First-principles data

Compound  Symmetry  System  Method  (0/-1) acceptor level above the valence band [eV]  (0/-1) acceptor level below the conduction band [eV]
orthorhombic Ag2 Ba1 Ge1 Se4  I222, orthorhombic  N_{Se} defect  DD-RSH-CAM  0.04  1.29